| crystal | symmetry | theory | hole mass (harmonic mean over directions) [m_e] |
|---|---|---|---|
| zinc-blende GeC | F-43m | GGA-PBEsol | 0.338 |